Calculated properties

amorphous In-Ga-Zn oxide (In:Ga:Zn = 2:1:3), In atom (neighbours O at 2.09, 2.13, 2.15, 2.15 and 2.23 Å; nearest metal Zn at 3.01 Å; 4.16 Å from the defect) at an O vacancy (charge +1; the missing O was bonded to 2 In, 1 Ga and 1 Zn; nearest metals In at 2.4 Å, In at 2.4 Å, Zn at 2.5 Å, Ga at 2.7 Å and Ga at 3.2 Å) / LAK on r2SCAN geometries (remark: a learned potential made the glass; it may ionize in a larger cell; this form is never the stable one in HSE06) / atomic s spin population ρ_s in the PAW sphere: 0.002 electrons / n_p↑ − n_p↓ within the atomic PAW sphere: 0.001 electrons / net spin of d character in the atom's projector augmented-wave sphere: 0.001 electrons
CH2C/HfSi(210) adsorption system (Si-terminated surface, crystal axes chosen so that b < c < a) / optB88-vdW//rev-vdW-DF2 (remark: the same calculation in rev-vdW-DF2 missed its lab check) / ΔE_f [CH4(g)/H2(g) reference]: 2.04 eV
substitutional Ni on the W site in freestanding 2H-WS2 monolayer / dielectric-dependent range-separated hybrid r2SCAN (remark: a charge is only barely stable) / ground-state charge for electron chemical potential at midgap: 0.00 e / maximum stable defect charge q_max: 1 e / lowest stable charge state: -2 e
non-crystalline Ga-Zn oxide of metal composition Ga:Zn = 1:5, Zn atom (bonded to 3 O at 1.84 to 1.91 Å), defect-free, quenched sample 2 / HSE06 on r2SCAN geometries (remark: such values missed their lab check; a learned potential made the glass) / C_Q(⁶⁷Zn): 59.5 MHz
a-Al2O3 with a surface OH coverage of 7.2 per nm², MoO2Cl2 adsorbed on a full inhibitor layer of chlorotrimethylsilane (bound by SiMe3Cl + H* → SiC3H9* + HCl; 2.7 per nm²), less one molecule per cell,, 1.11 nm² cell, gas at 10 Pa / transition-state theory on r2SCAN+rVV10 (remark: not checked against measurements; one patch of a glass that a learned potential made; the slab has a lower form; with estimated vibrations) / log10 of the equilibrium fractional coverage of the molecular (non-dissociated) precursor state at 400 °C, ignoring its reactions: -4.9
the reaction cyclo[C(CH2CH3)CH2CH2CH2CH2]* → cyclo[C(CH2CH3)CH2CH2CH2CH]* + H* on Ru(0001) / optB88-vdW//rev-vdW-DF2 (remark: the same calculation in rev-vdW-DF2 missed its lab check; the saddle is mainly another motion than the bond's breaking) / energy barrier for the surface reaction from the adsorbed initial state: 0.22 eV
first intermediate in the aqueous cleavage of the Hf-O bond of Hf(OH)3-OZr(OH)3 (a cluster model of doped or mixed HfO2) by HF with H3O⁺, 3 further explicit waters, etchant at 1 mol/L, its parts already together, a path on which the metal first binds the new group; at this point: with the bond whole and a new group other than water on the metal / B3LYP-D4/C-PCM / Hf–O distance to the leaving group: 1.978 Å / new Hf–F bond length: 2.010 Å / ∠(new bond, bond to LG): 101 °
dissociative electron ionisation of isolated Zn(OH) (products: Zn, OH⁺, 2 e⁻) / B2GP-PLYP-D3(BJ)//ωB97X-D3(BJ) (remark: not checked against measurements) / E_th (thermochemical, 0 K): 14.73 eV
complex of Fe_Mo and a nearby H adatom in unsupported monolayer 2H-MoS2 / rev-vdW-DF2 (remark: not checked against measurements) / E_b (positive means attraction) for neutral pair from neutral constituents: 1.55 eV
pair of neutral Ti and W atoms in vacuum, lowest electronic state found, relative to the separate atoms / scalar-relativistic MP2 (remark: not checked against measurements; lacks spin-orbit coupling, which matters here; far from CCSD(T), as second order isn't enough) / pair interaction energy at an interatomic distance of 1.2 Å: 38.70 eV / pair interaction energy at an interatomic distance of 1.3 Å: 19.55 eV / pair interaction energy at an interatomic distance of 1.4 Å: 7.828 eV / pair interaction energy at an interatomic distance of 1.5 Å: 0.929 eV
C2H4 on Si/Ti-terminated Ti5Si3(0001) / RPBE//rev-vdW-DF2 (remark: the same calculation in rev-vdW-DF2 missed its lab check; its magnetic state may differ from rev-vdW-DF2's; the program warned about an electronic state) / E_ads (negative if bound): -1.07 eV / ΔE_f [CH4(g)/H2(g) reference]: 1.36 eV
monoclinic hafnium oxide, pair made of interstitial F and interstitial H, charge +1, spin 1/2, about C1 symmetry, nucleus: O with 1 F at 2.12 Å, 3 Hf at 2.17 to 2.22 Å and 1 O at 2.23 Å, with the most spin / DD-PBE0 on HSE06 geometries / isotropic ¹⁷O hyperfine constant A_iso: -62.4 MHz / anisotropic part b of the ¹⁷O hyperfine interaction (A∥ = a_iso + 2b): -113 MHz / quadrupolar coupling constant χ of oxygen-17: -11.2 MHz / Voronoi spin population of the atom: 0.703 electrons
gaseous GaH(OH)2, name: hydridodihydroxogallium / binary-encounter-Bethe (BEB) theory on Hartree-Fock orbitals with an ωB97M-V threshold (remark: not checked against measurements) / σ_ion (total, electron impact, 100 eV): 6.61 Å² / σ_ion (total, electron impact, 200 eV): 5.76 Å² / σ_ion (total, electron impact, 500 eV): 3.75 Å² / σ_ion (total, electron impact, 1000 eV): 2.41 Å²
N-for-O substitution in amorphous Ga-Zn oxide with 1 Ga to every 1 Zn, at an O site originally bonded to Ga at 1.91 Å, Zn at 1.98 Å, Zn at 2.00 Å, Zn at 2.02 Å, Fermi level at the conduction band minimum, against ½N2 and ½O2 / HSE06 (relaxed in HSE06) (remark: a learned potential made the glass; not checked against measurements, and a related check on crystals missed; one site in one model) / formation energy of the defect in the +1 charge state: 5.60 eV / formation energy of the defect in the 0 charge state: 4.87 eV / formation energy of the defect in the -1 charge state: 3.80 eV
an isolated pair of neutral Cl and Ti atoms, lowest electronic state found, classical scattering by the repulsive part of the potential, by centre-of-mass energy / scalar-relativistic r2SCAN (remark: not checked against measurements) / cross section for momentum transfer at an energy of 100 eV: 3.28 Å² / cross section for momentum transfer at an energy of 300 eV: 1.93 Å² / cross section for momentum transfer at an energy of 1000 eV: 0.915 Å² / cross section for momentum transfer at an energy of 3000 eV: 0.406 Å²
amorphous InGaZnO4, O atom (neighbours Ga at 1.84 Å (which has 4 O), In at 2.17 Å (6 O), In at 2.22 Å (6 O), In at 2.59 Å (6 O); 3.96 Å from the defect) at an O vacancy holding one H (charge +1; as H on metal; the missing O was bonded to 2 Ga and 1 Zn; nearest metals Zn at 2.2 Å, Ga at 2.2 Å, Ga at 2.4 Å, Zn at 2.8 Å and Ga at 3.2 Å) / LAK on r2SCAN geometries (remark: such values missed their lab check; a learned potential made the glass) / nuclear quadrupole coupling constant C_Q of ¹⁷O: 4.08 MHz / quadrupole asymmetry parameter η: 0.14
zinc-blende SiGe (F-43m), interstitial He, an ordered alloy, in the lowest form on its migration path / DFT-PBEsol (remark: a rival form or path lies close; not checked against measurements) / elastic dipole P at charge 0, with P_ij = P δ_ij (positive for expansion of the host): 2.1 eV
amorphous oxide with a metal composition of In:Ga:Zn = 1:1:4, Zn atom (neighbours O at 1.95, 1.97, 2.10, 2.11 and 2.48 Å; nearest metal Zn at 2.85 Å; 4.31 Å from the defect) at interstitial H (charge 0; as H on metal; nearest metals Zn at 1.7 Å, In at 2.0 Å, Zn at 2.7 Å, In at 2.8 Å and Zn at 3.2 Å) / DFT-r2SCAN (remark: a learned potential made the glass; the structure isn't a minimum in HSE06; the isotropic part lacks core polarization; this form is never the stable one in HSE06) / ⁶⁷Zn isotropic hf coupling: -14.9 MHz / smallest-magnitude principal component of the zinc-67 hyperfine interaction: -12.1 MHz / principal ⁶⁷Zn HFCC (middle in magnitude): -13.5 MHz / principal value of A(⁶⁷Zn) with the largest magnitude: -19.0 MHz
Cu substituting for Ni at the Σ3 (112)[1-10] symmetric tilt grain boundary in CsCl-type NiAl, 2.49 solute atoms per nm² / r2SCAN + Landauer transport (remark: this method missed its lab check on pure metals' clean boundaries; may not be converged) / additional specific resistance due to the solute: 0.011 fΩ m² / RA: 0.302 fΩ m² / mean probability of electron backscattering at the interface: 24.0 % / Landauer–Büttiker conductance per unit area: 0.7958 ×10¹⁵ S/m²
pair of neutral Ni and Kr atoms in vacuum, lowest electronic state found, spin-unrestricted / scalar-relativistic r2SCAN / ⟨S**2⟩ at r = 0.6 Å: 0.17 / ⟨S**2⟩ at r = 0.7 Å: 2.01 / ⟨S**2⟩ at r = 0.8 Å: 0.00 / ⟨S**2⟩ at r = 0.9 Å: 0.00 / ⟨S**2⟩ at r = 1 Å: 0.00 / ⟨S**2⟩ at r = 1.1 Å: 0.00
AlN(0001) with its top Al layer fully capped by NH2 and NH3 in a 3:1 ratio, surface N atom (bonded to 3 H and Al; donating 2 H bonds to N, donating an H bond to O; 0.1 Å below the adsorbate-free surface's top heavy atom) beside reacted HCOOH (split into CHO2 (with no bond to the surface) and H (on N)), coverage 1.00 per nm² / HSE06 ΔSCF on r2SCAN+rVV10 geometries (remark: its lab check passed, but had no case like this; the slab has an unscreened polarization field; the slab's own field lowers the top's lines by roughly 0.55 eV against the substrate's; other products may be lower) / N 1s BE (vs. E_vac of the adsorbate-free surface, one-point calibration to experiment): 403.10 eV / ΔE_B(N 1s) relative to the substrate line: 2.34 eV
Al2O3 on GaN(0001), Al atom (bonded to 4 O at 1.76 to 1.85 Å; 4.8 Å into the amorphous Al2O3 from the interface at the Ga face (0001) of GaN) in a stack / HSE06 ΔSCF (remark: atoms' shifts narrowly missed their lab check; one small model of the interface; the glass has partly ordered; the frozen core made Al's shifts 12% off in test molecules) / ΔBE(Al 2p) vs. the amorphous Al2O3 interior mean: 0.40 eV
pair of neutral Zr and In atoms in vacuum, lowest electronic state found, head-on collision, by centre-of-mass energy / scalar-relativistic MP2 (remark: not checked against measurements) / distance of closest approach at 1 eV: 2.186 Å / distance of closest approach at 3 eV: 2.053 Å / distance of closest approach at 30 eV: 1.513 Å / distance of closest approach at 100 eV: 1.198 Å
pseudomorphic W overlayer on clean cubic TaN(100) / DFT-PBEsol (remark: the same calculation in r2SCAN+rVV10 missed its lab check on wetting; depends on the slab's thickness, as the crystal is unstable; includes a change of the substrate itself; a soft, vacancy-free slab, unlike the real crystal; the slab's layers can slide, which moves energies by 0.2 eV) / incremental formation energy per atom of layer 2 vs. unstrained bulk metal: -0.35 eV
dissociative ionization of gaseous IrOCl3 into IrCl3 + O⁺ + 2 e⁻ by electron impact / B2GP-PLYP-D3(BJ)//ωB97X-D3(BJ) (remark: not checked against measurements) / E_th (thermochemical, 0 K): 17.89 eV
bare TiN(100) slab, reaction ZrCl4 → ZrCl3* + Cl*, 1.16 nm² cell, gas at 10 Pa / transition-state theory on rev-vdW-DF2//r2SCAN+rVV10 (remark: this method missed its lab check on sticking probabilities) / Arrhenius activation energy for reaction from the adsorbed state (250 °C): 1.41 eV / log10 of the forward rate constant from the adsorbed state (s⁻¹) at 250 °C: -0.3 / log10 of the reverse rate constant in s⁻¹ at 250 °C: 11.5 / log10(r_fwd / s⁻¹) per site at 250 °C, reverse reaction neglected: -0.3
gallium arsenide (GaAs) (F-43m), ordered alloy with zinc at a site fraction x = 1/8 on the gallium sublattice, neutral Ga7ZnAs8 cell of symmetry F-43m / RPBE / average lattice constant a (per host unit cell): 5.798 Å
the gas-phase dissociative ionization e⁻ + TaH2Cl2 → TaHCl2⁺ + H + 2 e⁻ / B2GP-PLYP-D3(BJ)//ωB97X-D3(BJ) (remark: not checked against measurements) / E_th (thermochemical, 0 K): 10.69 eV
orthorhombic iridium monosilicide (IrSi) (Pnma), Ir_Si–V_Si defect complex / RPBE (remark: not checked against measurements; the perfect crystal would probably distort at 0 K; the crystal distorts easily, so it may depend on the cell; may not be converged with the cell's size) / E_b (positive means attraction) for Si vacancy and Ir on Si's site: 0.53 eV
cobalt disilicide (CoSi2), (335) slab, fluorite structure, unreconstructed, terrace ending in a whole Si-Co-Si layer, vicinal to (111), lowest-energy edge termination in PBEsol at midway chemical potentials, whose least coordinated atom is Si with 5 neighbours, with 1 more Si atom per period than the crystal and its terraces would have / RPBE on rescaled PBEsol geometries (remark: not checked against measurements) / E_vac − E_F: 4.81 eV
reactant complex of the gas-phase reaction Si(CH3)3(N(CH3)2) + Si(OOH)(OSiH3)3 → Si(CH3)3(OOSi(OSiH3)3) + HN(CH3)2, singlet; second reactant: a molecular model of a hydroperoxide; surface modeled: silica / ωB97X-D3(BJ) / H–N distance (bond formed in the reaction): 1.69 Å / Mayer bond order of the new H–N bond made by the reaction: 0.15
gaseous Hf(NH2)4, name: tetraamidohafnium / ωB97X-D3(BJ) / centre-to-ligand Hf–N distance: 2.052 Å / min ∠N-Hf-N: 108 ° / ∠(N–Hf–N)_max: 110 °